Calculated properties

Calculations on L12 Cu3Pt with RPBE yield a ΔE_mix vs. Fm-3m Cu and Fm-3m Pt of -133.7 meV per atom.